Calculated properties

Compound; Space group; Functional; Result
tetragonal In₃Pd₄Sc; I4/mmm; r²SCAN; "nearest neighbours (Pd–In) 2.83 Å; nearest neighbours (Sc–Pd) 2.83 Å"
monoclinic MnK₂Br₄; P2₁/m; r²SCAN+U+rVV10; "nearest neighbours (Mn–Br) 2.49 Å; nearest neighbours (K–Br) 3.25 Å"
orthorhombic Ta₃Ti₃Ge₄; Amm2; r²SCAN; "nearest neighbours (Ge–Ge) 2.50 Å; nearest neighbours (Ti–Ge) 2.57 Å; nearest neighbours (Ta–Ge) 2.62 Å"
YZr2Pb; Cmcm; r²SCAN; "nearest neighbours (Zr–Zr) 3.12 Å; nearest neighbours (Y–Pb) 3.18 Å"
orthorhombic Al₄SrS₇; Pmn2₁; r²SCAN; "nearest neighbours (Al–S) 2.22 Å; nearest neighbours (Sr–S) 3.10 Å"
rhombohedral Na₆SbF₁₂; R3̄; r²SCAN; "nearest neighbours (Sb–F) 1.90 Å; nearest neighbours (Na–F) 2.20 Å"
monoclinic Mn₂TlKCl₆; C2/c; r²SCAN+U+rVV10; "nearest neighbours (Mn–Cl) 2.33 Å; nearest neighbours (K–Cl) 2.98 Å; nearest neighbours (Tl–Cl) 3.10 Å"
tetragonal Cu₄Mg₂Sr; I4/mcm; r²SCAN; "nearest neighbours (Cu–Cu) 2.47 Å; nearest neighbours (Mg–Cu) 2.65 Å; nearest neighbours (Sr–Cu) 3.28 Å"
tetragonal Zr₃Co₂B₂N₃; I4/mmm; r²SCAN; "nearest neighbours (B–N) 1.52 Å; nearest neighbours (Co–B) 2.01 Å; nearest neighbours (Zr–N) 2.13 Å"
monoclinic MgAg₂Li₂F₆; C2/m; r²SCAN; "nearest neighbours (Mg–F) 1.97 Å; nearest neighbours (Li–F) 2.00 Å; nearest neighbours (Ag–F) 2.41 Å"
orthorhombic Ga₂AgBa₃; Cmmm; r²SCAN; "nearest neighbours (Ba–Ga) 3.44 Å; nearest neighbours (Ba–Ag) 3.49 Å"
tetragonal Fe₅Sc₂GeB₂; P4/mbm; r²SCAN; "nearest neighbours (Fe–B) 2.15 Å; nearest neighbours (Sc–B) 2.47 Å; nearest neighbours (Fe–Ge) 2.56 Å"
hexagonal Sn₆Co₆Zr; P6/mmm; r²SCAN; "nearest neighbours (Co–Sn) 2.63 Å; nearest neighbours (Zr–Sn) 2.86 Å"
tetragonal CuRhTi₂; P4/mmm; r²SCAN; "nearest neighbours (Ti–Cu) 2.65 Å; nearest neighbours (Ti–Rh) 2.68 Å"
CePS4; I41/acd; r²SCAN; "nearest neighbours (P–S) 2.04 Å; nearest neighbours (Ce–S) 2.93 Å"
monoclinic CoY₄Se₃; P2/c; r²SCAN; "nearest neighbours (Y–Co) 2.64 Å; nearest neighbours (Y–Se) 2.87 Å"
AgRhPuO6; C2/c; r²SCAN; "nearest neighbours (Pu–O) 1.96 Å; nearest neighbours (Rh–O) 1.98 Å; nearest neighbours (Ag–O) 2.18 Å"
orthorhombic Ca₂O₂F₅; Cmmm; r²SCAN; "nearest neighbours (O–O) 1.15 Å; nearest neighbours (Ca–F) 2.16 Å"
rhombohedral C₁₅H₂₁Br₃; R3; r²SCAN+rVV10; "nearest neighbours (C–H) 1.08 Å; nearest neighbours (C–C) 1.40 Å; nearest neighbours (C–Br) 2.01 Å"
EuTiN2; Pmmn; r²SCAN; "nearest neighbours (Ti–N) 1.87 Å; nearest neighbours (Eu–N) 2.47 Å"
Sc4SiTe2S; P2/m; r²SCAN; "nearest neighbours (Sc–Si) 2.64 Å; nearest neighbours (Sc–S) 2.66 Å; nearest neighbours (Sc–Te) 2.95 Å"
C22H36CuN6O12; P-1; r²SCAN+rVV10; "nearest neighbours (H–O) 0.98 Å; nearest neighbours (N–H) 1.06 Å; nearest neighbours (H–C) 1.09 Å; nearest neighbours (C–O) 1.23 Å; nearest neighbours (N–C) 1.33 Å; nearest neighbours (N–Cu) 1.97 Å"
Tl2Pb3HfSe6; C2/m; r²SCAN+rVV10; "nearest neighbours (Hf–Se) 2.70 Å; nearest neighbours (Pb–Se) 2.91 Å; nearest neighbours (Tl–Se) 3.13 Å"
triclinic AmS₂I₂; P1̄; r²SCAN+rVV10; "nearest neighbours (S–S) 2.01 Å; nearest neighbours (Am–S) 2.82 Å; nearest neighbours (Am–I) 3.11 Å"